Relaxed structures from a DFT study of interstitial H near the interface of GeO2 on Ge(111)

They can include metastable forms and reference structures, such as a clean host or a free molecule. Learned potentials proposed many of the starting structures, and made any amorphous part.

A periodic cell (Ge119H5O64, charge -1), relaxed in r2SCAN:
188
Lattice="12.0419 0 0 -2.007 10.4286 0 0.332 0.7601 27.855" pbc="T T T"
Ge 4.208 0.186 0.788
Ge 6.185 3.657 0.793
Ge 2.094 3.592 0.933
Ge 4.101 7.191 0.864
Ge 11.914 0.264 0.971
Ge -0.021 7.122 0.985
Ge 8.143 0.196 1.147
Ge 10.104 3.718 1.128
Ge 8.174 7.245 1.223
Ge 0.027 9.528 1.474
Ge 4.154 2.501 1.628
Ge 2.086 5.987 1.599
Ge 6.092 6 1.614
Ge 0.07 2.539 1.827
Ge 8.092 2.535 1.828
Ge 4.087 9.439 1.789
Ge 10.103 5.994 1.989
Ge 8.081 9.503 2.055
Ge 0.075 9.498 4.049
Ge 4.126 2.506 4.119
Ge 2.081 5.983 4.102
Ge 6.098 5.978 4.118
Ge 4.096 9.464 4.234
Ge 0.092 2.525 4.266
Ge 8.091 2.534 4.267
Ge 10.117 5.981 4.394
Ge 8.11 9.484 4.443
Ge 2.113 1.353 4.992
Ge 6.084 1.355 5.045
Ge 4.083 4.826 4.961
Ge 2.05 8.303 4.967
Ge 10.105 1.407 5.112
Ge 0.118 4.834 5.084
Ge 8.053 4.84 5.081
Ge 6.069 8.265 5.072
Ge 10.159 8.331 5.097
Ge 4.085 4.818 7.439
Ge 2.109 1.353 7.47
Ge 6.089 1.361 7.494
Ge 10.105 1.399 7.546
Ge 0.109 4.822 7.532
Ge 8.064 4.825 7.522
Ge 2.066 8.298 7.46
Ge 6.077 8.277 7.524
Ge 10.136 8.316 7.554
Ge 12.12 0.229 8.307
Ge 2.111 3.661 8.349
Ge 6.053 3.668 8.348
Ge 10.095 3.722 8.342
Ge 0.085 7.13 8.349
Ge 4.056 7.114 8.312
Ge 8.091 7.129 8.334
Ge 2.087 10.615 8.306
Ge 6.083 10.621 8.296
Ge 6.097 10.618 10.741
Ge 10.103 10.668 10.749
Ge 2.116 3.666 10.829
Ge 6.053 3.654 10.815
Ge 10.088 3.737 10.793
Ge 0.079 7.121 10.797
Ge 4.07 7.097 10.782
Ge 8.076 7.097 10.793
Ge 2.107 10.615 10.764
Ge 8.102 9.427 11.491
Ge 0.063 9.467 11.477
Ge 8.086 2.514 11.559
Ge 0.044 2.576 11.574
Ge 4.106 9.419 11.555
Ge 4.084 2.459 11.726
Ge 2.07 5.983 11.704
Ge 6.045 5.953 11.699
Ge 10.098 6.04 11.706
Ge 8.116 9.438 13.906
Ge 0.069 9.475 13.878
Ge 0.021 2.612 14.015
Ge 8.125 2.55 13.993
Ge 4.164 9.415 13.998
Ge 4.085 2.407 14.241
Ge 6.027 5.914 14.207
Ge 2.029 6.026 14.199
Ge 10.08 6.084 14.205
Ge 1.929 1.306 14.739
Ge 10.092 1.292 14.659
Ge 6.218 1.262 14.825
Ge 2.067 8.443 14.774
Ge 8.094 4.817 14.852
Ge 6.18 8.276 14.853
Ge 10.134 8.481 14.886
Ge 3.951 4.718 15.023
Ge 0.002 4.884 15.005
O 10.149 0.749 16.321
O 1.398 1.182 16.43
H 8.214 4.68 16.363
O 6.676 0.681 16.454
O 1.87 8.919 16.501
O 6.558 8.274 16.613
O 10.322 8.866 16.631
H 10.242 3.14 16.769
O 3.732 4.393 16.756
O 4.044 7.379 17.157
Ge 0.249 5.209 17.468
Ge -1.337 10.372 17.459
O 6.2 5.631 17.609
O 1.527 6.405 17.663
Ge 10.278 1.933 17.764
Ge 5.673 7.29 17.758
Ge 2.46 7.846 17.754
Ge 7.076 1.352 18.016
O 6.29 2.925 17.959
O 1.189 3.857 18.151
Ge 2.938 3.862 18.204
O 10.93 5.963 18.289
O 11.524 0.765 18.433
O 8.713 1.516 18.517
O 3.387 2.205 18.521
O -0.03 10.054 18.611
Ge 6.783 4.409 18.713
O 8.515 4.469 18.776
O 10.891 3.143 19.048
O 4.373 10.655 19.132
O 8.613 7.199 19.304
Ge 9.581 5.72 19.367
O 5.831 7.75 19.428
O 2.56 8.447 19.373
Ge 2.567 1.005 19.522
O 3.511 4.904 19.51
Ge 3.201 9.892 20.131
O 7.644 9.656 20.248
Ge 7.369 7.943 20.273
Ge 11.865 2.608 20.377
O 6.178 4.449 20.359
O 1.32 1.703 20.493
O 1.846 10.888 20.579
Ge 4.521 4.641 20.901
O 9.981 5.512 21.037
O 0.394 4.056 21.211
O 10.672 1.839 21.425
O 4.06 9.454 21.574
Ge 7.952 10.707 21.598
O 0.421 6.784 21.702
O 4.012 3.272 21.871
Ge -0.566 5.314 21.932
O 4.534 6.049 21.927
O 7.222 7.183 21.856
O 9.165 9.793 22.5
O 6.444 10.852 22.469
O 0.268 9.564 22.586
Ge 5.883 6.671 22.853
Ge 0.8 7.931 22.936
Ge 3.876 8.997 23.233
H 8.597 0.814 23.341
O 2.068 1.865 23.402
H 11.117 5.062 23.373
O 2.478 7.958 23.391
Ge 3.382 3.01 23.468
O 5.237 8.025 23.746
Ge 0.027 10.639 23.946
O 6.379 5.427 24.03
O 2.766 4.497 24.17
Ge 9.13 9.753 24.216
O -0.138 7.497 24.362
O 3.938 10.348 24.352
O 4.619 2.428 24.586
O 8.741 8.097 24.553
O -1.397 10.293 24.863
O 7.961 10.87 24.894
O 1.243 10.375 25.184
Ge 4.762 0.81 25.275
O 9.94 3.076 25.75
Ge 2.914 5.071 25.807
Ge 6.16 5.476 25.773
Ge 0.395 6.762 25.831
O -0.151 5.1 25.892
O 9.204 5.751 25.907
O 2.125 6.62 25.987
Ge 8.485 7.325 26.069
Ge 10.118 1.431 26.322
O 4.51 5.534 26.296
O 6.785 7.013 26.343
Ge 10.341 4.58 26.567
O 6.816 4.245 26.86
O 5.18 0.933 26.956
O 2.355 3.948 27.026
O -0.192 7.757 27.122
O 8.716 0.923 27.234
O 11.658 1.301 27.153
H 4.41 8.11 27.204
O 8.932 8.387 27.365

A periodic cell (Ge119H5O64, charge -1), relaxed in r2SCAN:
188
Lattice="12.0419 0 0 -2.007 10.4286 0 0.332 0.7601 27.855" pbc="T T T"
Ge 4.219 0.207 0.777
Ge 6.198 3.687 0.8
Ge 2.104 3.622 0.933
Ge 4.123 7.225 0.865
Ge 11.929 0.304 0.988
Ge 0.003 7.157 0.98
Ge 10.107 3.758 1.134
Ge 8.152 0.243 1.187
Ge 8.186 7.275 1.195
Ge 0.04 9.562 1.484
Ge 4.167 2.525 1.622
Ge 2.107 6.022 1.596
Ge 6.11 6.03 1.616
Ge 0.08 2.582 1.835
Ge 4.098 9.473 1.798
Ge 8.102 2.583 1.863
Ge 10.118 6.038 1.983
Ge 8.097 9.527 2.052
Ge 4.146 2.537 4.121
Ge 2.104 6.024 4.096
Ge 6.123 6.017 4.12
Ge 0.095 9.538 4.06
Ge 4.116 9.504 4.243
Ge 0.112 2.568 4.271
Ge 8.113 2.587 4.301
Ge 10.139 6.027 4.393
Ge 8.132 9.514 4.441
Ge 4.104 4.864 4.949
Ge 2.129 1.393 5.004
Ge 2.072 8.342 4.973
Ge 6.107 1.395 5.059
Ge 10.13 1.438 5.111
Ge 0.143 4.879 5.081
Ge 8.078 4.899 5.113
Ge 6.091 8.301 5.075
Ge 10.182 8.372 5.112
Ge 4.108 4.862 7.423
Ge 2.13 1.396 7.488
Ge 6.124 1.405 7.51
Ge 10.139 1.433 7.542
Ge 0.146 4.87 7.527
Ge 2.096 8.34 7.466
Ge 6.105 8.314 7.528
Ge 8.092 4.894 7.563
Ge 10.168 8.36 7.572
Ge 4.124 0.232 8.306
Ge 0.099 0.265 8.339
Ge 6.068 3.72 8.345
Ge 10.134 3.761 8.32
Ge 4.083 7.15 8.317
Ge 6.125 10.652 8.297
Ge 2.144 3.708 8.355
Ge 0.122 7.172 8.362
Ge 8.121 7.208 8.391
Ge 6.146 10.656 10.742
Ge 2.167 3.722 10.839
Ge 6.057 3.715 10.807
Ge 10.134 3.771 10.759
Ge 4.1 7.134 10.788
Ge 0.132 7.155 10.811
Ge 2.145 10.665 10.759
Ge 10.137 10.707 10.791
Ge 8.116 7.201 10.87
Ge 8.103 2.57 11.463
Ge 0.116 9.507 11.482
Ge 4.145 9.462 11.526
Ge 0.099 2.624 11.563
Ge 6.087 6.013 11.706
Ge 10.141 6.06 11.672
Ge 8.133 9.536 11.669
Ge 4.111 2.491 11.762
Ge 2.115 6.025 11.76
Ge 8.114 2.594 13.864
Ge 0.113 9.497 13.88
Ge 0.105 2.666 13.999
Ge 4.195 9.438 13.955
Ge 10.138 6.023 14.142
Ge 6.077 5.945 14.2
Ge 8.147 9.539 14.159
Ge 4.105 2.433 14.302
Ge 2.091 6.051 14.281
Ge 10.11 1.523 14.692
Ge 1.932 1.302 14.812
Ge 6.265 1.281 14.779
Ge 8.133 4.818 14.82
Ge 10.207 8.382 14.808
Ge 2.122 8.495 14.798
Ge 6.163 8.297 14.914
Ge 4.054 4.755 15.085
Ge 0.055 4.887 15.063
H 8.265 4.629 16.324
O 6.944 0.745 16.353
O 1.156 0.999 16.405
O 9.934 2.126 16.368
O 2.15 9.142 16.491
H 2.073 3.321 16.555
O 10.536 8.54 16.569
O 6.38 8.311 16.696
O 4.125 4.527 16.829
O 1.135 6.836 17.266
O 3.934 7.202 17.277
Ge -1.335 10.066 17.398
Ge 0.218 5.341 17.525
O 6.413 5.692 17.691
Ge 2.399 7.917 17.733
Ge 5.581 7.221 17.822
Ge 2.827 3.788 17.888
Ge 7.02 1.279 18.003
Ge 10.199 1.518 17.969
O 6.312 2.873 17.982
O 9.105 10.455 18.009
O 10.83 5.94 18.346
O 3.218 2.144 18.493
O 1.251 4.413 18.576
O 8.627 1.251 18.684
O -0.13 9.956 18.656
O 11.138 2.765 18.774
Ge 6.782 4.357 18.757
O 8.532 4.362 18.854
O 4.106 10.531 18.891
O 3.67 4.714 19.307
O 8.53 7.199 19.34
Ge 9.481 5.725 19.401
O 2.435 8.38 19.408
Ge 2.471 0.963 19.508
O 5.728 7.754 19.478
Ge 3.092 9.848 20.111
Ge 7.266 7.898 20.318
Ge 11.799 2.552 20.393
O 6.201 4.376 20.408
O 7.565 9.605 20.374
O 1.128 1.493 20.483
O 1.744 10.846 20.576
Ge 4.478 4.531 20.793
O 9.885 5.472 21.071
O 10.406 1.863 21.215
O 0.25 3.988 21.227
O 4.041 9.539 21.534
O 0.327 6.745 21.691
Ge 7.85 10.711 21.674
O 3.95 3.198 21.828
O 4.461 5.94 21.855
O 7.157 7.096 21.875
Ge 11.377 5.292 21.956
O 0.166 9.542 22.576
O 9.196 10.007 22.558
O 6.382 10.834 22.604
Ge 5.779 6.562 22.81
Ge 0.734 7.917 22.899
Ge 3.844 8.982 23.173
O 2.431 7.957 23.254
O 2.047 1.852 23.413
Ge 3.385 2.981 23.448
H 11.069 5.027 23.406
H 8.57 0.719 23.502
O 5.156 7.948 23.676
Ge 0.006 10.623 23.945
O 6.286 5.354 24.022
O 2.791 4.471 24.169
Ge 9.131 9.808 24.267
O 3.936 10.284 24.349
O -0.154 7.483 24.354
O 8.723 8.143 24.514
O 4.624 2.381 24.556
O -1.387 10.297 24.924
O 7.943 10.893 24.957
O 1.253 10.32 25.14
Ge 4.763 0.77 25.253
O 9.956 3.117 25.747
Ge 2.917 5.063 25.8
Ge 6.144 5.463 25.767
Ge 0.418 6.784 25.826
O -0.136 5.126 25.923
O 9.226 5.787 25.857
O 2.151 6.631 25.924
Ge 8.471 7.342 26.023
O 4.507 5.498 26.34
O 6.771 7.02 26.277
Ge 10.114 1.487 26.362
Ge 10.339 4.623 26.57
O 5.167 0.909 26.937
O 6.849 4.272 26.87
O 2.33 3.968 27.031
O -0.142 7.804 27.109
O 11.659 1.346 27.172
H 4.437 8.144 27.204
O 8.702 1.01 27.27
O 8.919 8.399 27.326

A periodic cell (Ge119H5O64, charge -1), relaxed in r2SCAN:
188
Lattice="12.0419 0 0 -2.007 10.4286 0 0.332 0.7601 27.855" pbc="T T T"
Ge 4.181 0.158 0.816
Ge 6.177 3.647 0.796
Ge 2.087 3.575 0.91
Ge 4.096 7.18 0.856
Ge 11.899 0.242 0.976
Ge -0.018 7.106 0.987
Ge 10.081 3.696 1.105
Ge 8.117 0.197 1.173
Ge 8.173 7.224 1.176
Ge 0.008 9.504 1.495
Ge 4.144 2.482 1.62
Ge 2.086 5.967 1.592
Ge 6.09 5.989 1.6
Ge 0.059 2.524 1.802
Ge 4.072 9.42 1.799
Ge 8.076 2.531 1.85
Ge 10.094 5.97 1.961
Ge 8.062 9.473 2.033
Ge 4.123 2.477 4.114
Ge 2.079 5.95 4.091
Ge 6.099 5.957 4.101
Ge 0.068 9.462 4.055
Ge 0.087 2.492 4.243
Ge 4.091 9.437 4.237
Ge 8.085 2.52 4.283
Ge 10.11 5.94 4.364
Ge 8.103 9.442 4.42
Ge 4.087 4.801 4.938
Ge 2.107 1.319 4.978
Ge 6.083 1.327 5.047
Ge 2.049 8.268 4.961
Ge 10.101 1.366 5.085
Ge 0.112 4.797 5.061
Ge 8.045 4.827 5.091
Ge 6.063 8.234 5.063
Ge 10.15 8.281 5.071
Ge 4.09 4.788 7.41
Ge 2.106 1.302 7.454
Ge 6.098 1.327 7.497
Ge 10.105 1.343 7.514
Ge 0.109 4.767 7.507
Ge 8.058 4.808 7.536
Ge 6.074 8.234 7.512
Ge 10.134 8.245 7.519
Ge 2.074 8.25 7.45
Ge 2.127 3.616 8.304
Ge 6.043 3.637 8.34
Ge 10.085 3.665 8.305
Ge 0.095 7.073 8.318
Ge 4.062 7.072 8.32
Ge 2.094 10.571 8.282
Ge 6.093 10.568 8.291
Ge 10.105 10.574 8.252
Ge 8.082 7.115 8.365
Ge 10.085 3.655 10.744
Ge 2.118 10.564 10.736
Ge 6.113 10.558 10.743
Ge 10.103 10.559 10.68
Ge 2.132 3.606 10.771
Ge 6.028 3.624 10.807
Ge 0.102 7.038 10.758
Ge 4.069 7.041 10.802
Ge 8.077 7.082 10.842
Ge 0.071 2.458 11.404
Ge 0.08 9.39 11.404
Ge 8.049 2.459 11.507
Ge 4.112 9.378 11.549
Ge 10.11 5.96 11.628
Ge 8.116 9.419 11.618
Ge 4.075 2.395 11.722
Ge 2.076 5.894 11.711
Ge 6.05 5.913 11.732
Ge 0.109 2.609 13.787
Ge 0.116 9.351 13.794
Ge 8.071 2.457 13.935
Ge 4.164 9.338 13.998
Ge 10.207 5.859 14.074
Ge 8.179 9.431 14.104
Ge 1.925 5.831 14.212
Ge 4.067 2.311 14.262
Ge 6.056 5.832 14.256
Ge 1.875 1.178 14.638
Ge 10.166 1.428 14.551
Ge 10.224 8.23 14.747
Ge 2.087 8.254 14.692
Ge 8.162 4.735 14.791
Ge 6.193 1.164 14.913
Ge 6.176 8.227 14.856
Ge 3.948 4.64 15.024
Ge -0.026 4.641 15.226
O 10.088 2.081 16.235
O 1.211 0.995 16.323
H 8.365 4.609 16.295
O 1.854 8.799 16.399
O 10.589 8.496 16.529
O 6.523 0.67 16.637
O 6.354 8.45 16.651
O 3.858 4.253 16.792
O 3.952 7.12 17.255
Ge -1.296 10.057 17.297
O 6.409 5.804 17.561
Ge 0.114 6.401 17.643
O 6.659 3.167 17.669
Ge 10.286 1.48 17.831
Ge 5.607 7.338 17.767
Ge 2.588 8.09 17.819
O 9.144 10.396 17.947
H 0.572 3.656 18.032
O 1.236 4.379 18.035
Ge 7.043 1.514 18.071
Ge 2.922 3.888 18.191
O 8.713 1.305 18.542
O 3.041 2.172 18.516
O -0.132 9.961 18.611
O 11.296 2.667 18.69
Ge 6.944 4.561 18.653
O 1.446 7.133 18.672
O 3.359 9.303 18.78
O 8.656 4.663 18.944
O 11.093 6.099 19.048
O 3.516 4.822 19.541
O 8.612 7.445 19.539
O 5.748 7.726 19.462
Ge 2.388 0.917 19.554
O 6.232 1.263 19.606
Ge 9.533 5.963 19.727
Ge 3.294 10.333 20.163
O 6.231 4.474 20.257
Ge 11.741 2.521 20.396
Ge 7.209 8.046 20.375
O 7.263 9.78 20.404
O 1.057 1.436 20.552
O 1.672 10.813 20.601
Ge 4.602 4.607 20.871
O 0.221 4.042 21.026
O 10.307 1.963 21.208
O 9.815 5.558 21.406
O 4.041 9.591 21.544
O 0.395 6.724 21.738
Ge 7.677 10.842 21.71
O 4.168 3.237 21.882
O 4.522 6.025 21.88
O 7.146 7.224 21.923
Ge -0.597 5.274 21.996
O 9.012 10.019 22.499
O 0.111 9.531 22.558
O 8.27 0.656 22.689
Ge 5.8 6.666 22.881
Ge 0.735 7.932 22.924
Ge 3.827 9.068 23.19
O 2.149 1.888 23.285
O 2.429 8.031 23.283
H 11.374 4.838 23.438
Ge 3.466 3.025 23.462
H 8.518 0.809 23.613
O 5.148 8.051 23.714
Ge 0.003 10.681 23.874
O 6.287 5.402 24.025
O 2.826 4.509 24.142
Ge 9.095 9.825 24.213
O -0.161 7.496 24.37
O 3.906 10.37 24.354
O 8.825 8.138 24.496
O 4.622 2.439 24.651
O -1.448 10.469 24.788
O 7.877 10.828 24.968
O 1.208 10.373 25.108
Ge 4.725 0.801 25.295
O 9.974 3.072 25.705
Ge 2.935 5.075 25.793
Ge 6.162 5.481 25.78
O 9.225 5.753 25.817
Ge 0.406 6.762 25.829
O -0.139 5.101 25.916
O 2.141 6.626 25.912
Ge 8.519 7.332 25.996
O 6.808 7.043 26.239
O 4.518 5.542 26.326
Ge 10.085 1.448 26.355
Ge 10.329 4.581 26.542
O 6.846 4.266 26.858
O 5.129 0.857 26.972
O 2.357 3.948 26.994
O -0.152 7.783 27.109
O 11.629 1.266 27.154
H 4.407 8.111 27.196
O 8.656 1.012 27.253
O 8.953 8.365 27.318

A periodic cell (Ge119H5O64, net moment 1 μB), relaxed in r2SCAN:
188
Lattice="12.0419 0 0 -2.007 10.4286 0 0.332 0.7601 27.855" pbc="T T T"
Ge 4.206 0.196 0.782
Ge 6.193 3.677 0.809
Ge 4.117 7.218 0.837
Ge 2.097 3.616 0.91
Ge 11.92 0.288 0.953
Ge 0.001 7.153 0.991
Ge 10.097 3.738 1.113
Ge 8.141 0.235 1.152
Ge 8.19 7.267 1.18
Ge 0.029 9.554 1.474
Ge 4.156 2.516 1.606
Ge 2.106 6.012 1.574
Ge 6.107 6.028 1.587
Ge 0.073 2.564 1.798
Ge 8.097 2.565 1.847
Ge 4.093 9.462 1.772
Ge 10.112 6.016 1.958
Ge 8.086 9.521 2.016
Ge 0.086 9.521 4.034
Ge 4.138 2.521 4.097
Ge 2.1 6.005 4.068
Ge 6.115 6.005 4.084
Ge 0.105 2.545 4.234
Ge 4.109 9.49 4.21
Ge 8.105 2.568 4.277
Ge 10.129 5.997 4.359
Ge 8.125 9.501 4.4
Ge 4.101 4.848 4.911
Ge 2.066 8.324 4.934
Ge 2.122 1.373 4.969
Ge 6.099 1.377 5.027
Ge 0.136 4.856 5.037
Ge 6.085 8.29 5.025
Ge 10.122 1.42 5.074
Ge 8.064 4.881 5.073
Ge 10.169 8.342 5.054
Ge 2.122 1.364 7.445
Ge 4.105 4.843 7.378
Ge 2.09 8.316 7.421
Ge 6.115 1.384 7.475
Ge 10.127 1.407 7.5
Ge 0.135 4.84 7.478
Ge 8.077 4.873 7.516
Ge 6.096 8.302 7.466
Ge 10.15 8.317 7.503
Ge 2.141 3.681 8.287
Ge 6.059 3.7 8.302
Ge 10.117 3.738 8.263
Ge 0.109 7.144 8.296
Ge 4.087 7.135 8.255
Ge 8.095 7.187 8.332
Ge 2.111 10.633 8.261
Ge 6.114 10.628 8.26
Ge 10.122 10.642 8.254
Ge 10.117 3.742 10.696
Ge 0.114 7.125 10.739
Ge 4.11 7.12 10.72
Ge 2.142 10.629 10.712
Ge 6.135 10.628 10.707
Ge 10.119 10.628 10.689
Ge 2.156 3.685 10.758
Ge 6.05 3.694 10.763
Ge 8.075 7.175 10.807
Ge 0.087 2.542 11.395
Ge 8.092 2.544 11.418
Ge 0.108 9.47 11.41
Ge 4.139 9.435 11.502
Ge 2.118 6.001 11.632
Ge 10.105 6.045 11.576
Ge 8.118 9.5 11.629
Ge 4.099 2.465 11.683
Ge 6.062 5.979 11.686
Ge 0.094 2.549 13.796
Ge 8.102 2.563 13.822
Ge 0.117 9.444 13.807
Ge 4.195 9.412 13.944
Ge 10.095 6.01 14.032
Ge 2.086 6.037 14.128
Ge 8.146 9.505 14.13
Ge 4.087 2.394 14.211
Ge 6.052 5.908 14.209
Ge 10.106 1.496 14.634
Ge 0.058 4.809 14.639
Ge 1.928 1.252 14.701
Ge 6.244 1.271 14.742
Ge 2.115 8.443 14.744
Ge 8.125 4.783 14.79
Ge 10.219 8.358 14.771
Ge 6.16 8.263 14.904
Ge 3.952 4.699 15.009
O 10.031 2.159 16.302
H 8.289 4.619 16.297
O 6.877 0.828 16.362
O 1.244 1.06 16.359
O 10.607 8.568 16.527
O 2.09 8.994 16.47
O 3.574 4.259 16.7
O 6.359 8.284 16.7
H -0.598 4.791 16.774
O 3.93 7.067 17.304
Ge -1.289 10.116 17.327
O 1.178 6.639 17.403
O 6.308 5.597 17.686
Ge 2.4 7.822 17.735
Ge 5.587 7.189 17.827
Ge 10.231 1.539 17.906
O 9.146 10.48 17.941
Ge 7.018 1.306 18.018
Ge 0.151 5.346 17.984
O 6.337 2.91 18.16
Ge 2.987 3.871 18.272
O 3.229 2.162 18.52
O 8.654 1.303 18.612
O 1.299 4.155 18.585
O -0.109 9.996 18.614
O 11.12 2.766 18.79
Ge 6.904 4.412 18.831
O 8.649 4.524 18.909
O 4.141 10.524 18.898
O 11.105 6.064 19.145
O 2.445 8.368 19.384
Ge 2.468 0.952 19.536
O 3.833 4.856 19.451
O 8.559 7.268 19.506
O 5.734 7.707 19.484
Ge 9.497 5.814 19.76
Ge 3.11 9.827 20.099
O 7.433 9.716 20.336
Ge 11.777 2.55 20.411
Ge 7.226 7.997 20.368
O 1.131 1.513 20.495
O 6.355 4.503 20.499
O 1.765 10.84 20.566
Ge 4.662 4.625 20.958
O 0.191 4.036 21.171
O 10.398 1.902 21.269
O 9.743 5.452 21.444
O 4.051 9.486 21.518
Ge 7.773 10.762 21.682
O 0.289 6.715 21.771
O 4.062 3.257 21.869
O 4.527 6.045 21.949
O 7.15 7.276 21.96
Ge 11.369 5.254 22.101
O 9.092 9.953 22.507
O 0.147 9.548 22.554
O 6.306 10.929 22.602
Ge 5.824 6.693 22.93
Ge 0.706 7.929 22.931
Ge 3.809 9.025 23.186
O 2.097 1.88 23.318
O 2.41 7.984 23.259
H 8.506 0.759 23.515
Ge 3.408 3.025 23.471
H 11.269 4.886 23.556
O 5.128 8.044 23.781
Ge -0.003 10.665 23.899
O 2.783 4.515 24.149
O 6.338 5.424 24.053
Ge 9.101 9.81 24.227
O 3.878 10.387 24.282
O -0.179 7.528 24.391
O 8.748 8.139 24.51
O 4.6 2.45 24.628
O -1.429 10.391 24.834
O 7.909 10.882 24.926
O 1.214 10.373 25.124
Ge 4.729 0.811 25.268
O 9.984 3.113 25.703
Ge 2.921 5.096 25.791
Ge 6.165 5.483 25.803
O 9.225 5.777 25.839
Ge 0.41 6.802 25.846
O -0.13 5.141 25.938
O 2.146 6.657 25.916
Ge 8.5 7.344 26.024
Ge 10.107 1.482 26.328
O 4.512 5.54 26.319
O 6.798 7.038 26.306
Ge 10.338 4.611 26.554
O 5.159 0.878 26.941
O 6.845 4.264 26.875
O 2.345 3.976 27.001
O 11.652 1.316 27.135
O -0.14 7.832 27.118
O 8.687 1.032 27.235
H 4.428 8.143 27.178
O 8.957 8.4 27.32

A periodic cell (Ge119H5O64, net moment 1 μB), relaxed in r2SCAN:
188
Lattice="12.0419 0 0 -2.007 10.4286 0 0.332 0.7601 27.855" pbc="T T T"
Ge 4.186 0.183 0.823
Ge 6.178 3.657 0.792
Ge 2.087 3.592 0.931
Ge 4.098 7.196 0.855
Ge 11.91 0.266 0.989
Ge -0.019 7.124 0.975
Ge 10.085 3.714 1.113
Ge 8.122 0.214 1.181
Ge 8.171 7.24 1.171
Ge 0.014 9.523 1.49
Ge 4.147 2.503 1.632
Ge 2.085 5.989 1.589
Ge 6.09 6.003 1.595
Ge 0.059 2.546 1.818
Ge 4.075 9.437 1.797
Ge 8.078 2.55 1.852
Ge 10.095 5.993 1.958
Ge 8.069 9.49 2.031
Ge 4.128 2.506 4.12
Ge 2.081 5.982 4.089
Ge 6.101 5.982 4.099
Ge 0.072 9.491 4.052
Ge 4.094 9.465 4.235
Ge 0.089 2.523 4.253
Ge 8.089 2.549 4.284
Ge 10.114 5.974 4.365
Ge 8.107 9.47 4.417
Ge 4.087 4.83 4.937
Ge 2.111 1.35 4.978
Ge 6.088 1.356 5.045
Ge 2.053 8.3 4.959
Ge 10.103 1.393 5.082
Ge 0.116 4.831 5.061
Ge 8.05 4.857 5.09
Ge 6.067 8.264 5.054
Ge 10.154 8.316 5.073
Ge 4.092 4.822 7.408
Ge 2.077 8.293 7.447
Ge 2.112 1.341 7.453
Ge 6.105 1.363 7.494
Ge 10.109 1.379 7.509
Ge 0.113 4.809 7.506
Ge 8.063 4.845 7.537
Ge 6.077 8.274 7.502
Ge 10.136 8.292 7.524
Ge 2.127 3.655 8.306
Ge 6.046 3.673 8.335
Ge 10.094 3.7 8.297
Ge 0.097 7.117 8.311
Ge 4.067 7.109 8.301
Ge 2.1 10.615 8.281
Ge 6.099 10.606 8.287
Ge 10.11 10.626 8.258
Ge 8.081 7.157 8.354
Ge 10.088 3.695 10.737
Ge 0.102 7.097 10.75
Ge 2.129 10.616 10.736
Ge 6.121 10.604 10.739
Ge 10.111 10.626 10.691
Ge 2.14 3.656 10.78
Ge 6.033 3.665 10.804
Ge 4.084 7.089 10.774
Ge 8.066 7.14 10.827
Ge 0.078 2.531 11.445
Ge 0.089 9.449 11.396
Ge 8.057 2.505 11.503
Ge 4.12 9.415 11.531
Ge 10.1 6.008 11.579
Ge 8.128 9.475 11.611
Ge 4.08 2.447 11.737
Ge 2.087 5.959 11.677
Ge 6.049 5.952 11.724
Ge 0.112 9.416 13.784
Ge 8.073 2.517 13.93
Ge 0.105 2.601 13.853
Ge 10.098 5.973 14.015
Ge 4.188 9.379 13.972
Ge 8.185 9.493 14.094
Ge 2.02 5.969 14.174
Ge 4.07 2.361 14.286
Ge 6.037 5.884 14.25
Ge 10.137 1.473 14.605
Ge 1.897 1.211 14.708
Ge 10.228 8.303 14.749
Ge 2.093 8.383 14.716
Ge 8.127 4.779 14.815
Ge 6.204 1.198 14.86
Ge -0.018 4.833 14.946
Ge 6.204 8.27 14.852
Ge 3.937 4.685 15.076
O 10.089 2.092 16.3
H 8.367 4.676 16.317
O 1.211 0.969 16.367
O 1.864 8.904 16.442
O 6.581 0.603 16.541
O 10.678 8.453 16.52
O 6.519 8.411 16.633
O 3.714 4.369 16.848
O 4.052 7.321 17.141
Ge -1.272 10.006 17.324
Ge 0.037 5.908 17.415
O 6.332 5.753 17.593
O 6.629 3.084 17.659
Ge 5.683 7.366 17.749
Ge 2.536 7.965 17.752
Ge 10.262 1.382 17.858
O 1.017 4.152 17.869
O 9.125 10.302 17.891
Ge 7.037 1.422 18.005
H 0.391 3.405 18.091
O 1.541 6.601 18.088
Ge 2.763 3.919 18.213
O 2.919 2.208 18.543
O 8.681 1.202 18.55
Ge 6.859 4.484 18.66
O -0.146 9.949 18.666
O 11.258 2.552 18.757
O 11.044 5.964 18.857
O 8.565 4.58 18.998
O 2.845 8.759 19.248
O 6.111 0.95 19.387
O 8.604 7.387 19.444
O 5.778 7.837 19.422
Ge 2.346 0.927 19.604
O 3.285 4.843 19.599
Ge 9.514 5.902 19.648
O 6.047 4.335 20.201
Ge 3.172 10.168 20.192
Ge 7.258 8.028 20.353
O 7.414 9.75 20.447
Ge 11.702 2.474 20.476
O 1.008 1.385 20.622
O 1.653 10.901 20.643
Ge 4.451 4.585 20.867
O 0.209 4.035 20.975
O 10.266 1.959 21.298
O 9.865 5.601 21.328
O 4.037 9.692 21.612
O 0.445 6.72 21.701
O 7.157 7.121 21.849
Ge 7.728 10.795 21.795
O 4.009 3.224 21.873
O 4.502 6.017 21.853
Ge -0.569 5.287 21.96
O 0.165 9.513 22.576
O 9.117 10.057 22.568
Ge 5.809 6.622 22.846
O 6.296 10.947 22.759
Ge 0.785 7.908 22.919
Ge 3.866 9.054 23.222
O 2.481 7.992 23.275
O 2.079 1.846 23.377
H 11.368 4.846 23.398
Ge 3.404 2.982 23.486
H 8.539 0.678 23.687
O 5.209 8.031 23.671
Ge 0.021 10.62 23.929
O 6.283 5.37 24.007
O 2.792 4.476 24.168
O -0.136 7.448 24.339
Ge 9.135 9.791 24.278
O 3.964 10.3 24.446
O 8.777 8.111 24.49
O 4.636 2.391 24.59
O -1.383 10.321 24.895
O 7.923 10.822 24.998
O 1.263 10.321 25.123
Ge 4.76 0.783 25.305
O 9.976 3.075 25.711
Ge 2.919 5.062 25.809
Ge 6.152 5.455 25.766
O 9.222 5.744 25.822
Ge 0.408 6.757 25.83
O -0.138 5.098 25.918
O 2.143 6.622 25.927
Ge 8.496 7.311 26
O 6.788 7.016 26.241
O 4.512 5.518 26.316
Ge 10.099 1.459 26.374
Ge 10.332 4.581 26.549
O 6.839 4.251 26.856
O 5.136 0.929 26.983
O 2.346 3.945 27.02
O -0.157 7.789 27.097
O 11.648 1.299 27.168
H 4.41 8.125 27.194
O 8.667 1.02 27.263
O 8.934 8.365 27.307
